formula, space group, case, method, remark, result
O2PbSn, "P4mm, No. 99", uniaxially strained by -1% along [001], PBE+D3(BJ), -, volume per atom 18.5 Å³ per atom
C3HfNb4, "P6_3/mmc, No. 194", -, PET-OMat-S (machine-learned potential), -, volume per atom 13.9 Å³ per atom
SnGeS4, -, sheet, DFT-PBEsol, -, lattice parameter a 3.517 Å; unit cell dimension b 6.111 Å; ⟨d_NN⟩ 2.446 Å; thickness between the outermost atoms 2.902 Å
Zr2Si3C5, P3m1, -, PET-OMat-S (machine-learned potential), without LO-TO splitting, highest phonon wavenumber at q = 0 (without LO–TO splitting) 850 1/cm